Simulation summary

Q: What does DFT (r2SCAN) give for cubic Ti₃NbN in Pm3̄m (constrained to the Hf₃NbN lattice)?
A: The Poisson's ratio (Hill) is 0.249, the vL (polycrystal) is 5.478 km s⁻¹, the transverse acoustic velocity vT in polycrystalline form is 3.167 km s⁻¹ and the elastic Debye temperature θD is 403.4 K.